First-principles data

| Crystal | Case | Theory | Remark | Result |
|---|---|---|---|---|
| gas-phase abstraction pathway from IrF6 + SiCl3 to IrF5 + SiCl3F | - | ωB97X-D3(BJ) | a ground state's spin is unsure | q_Ir (Hirshfeld, product 1) 0.84 e |
| the gas-phase abstraction Ir(EtCp)(cod) + OH → Ir(cyclo[C(CH2CH2)CHCHCHCH])(cod) + H2O | cod: 1,5-cyclooctadiene | ωB97X-D3(BJ) | - | q_Ir (Hirshfeld, product 1) 0.19 e; O-H distance (new bond, second product) 0.96 Å; O–H Mayer bond order in the second product (new bond) 1.00; Hirshfeld charge at the O center of the second product -0.33 e |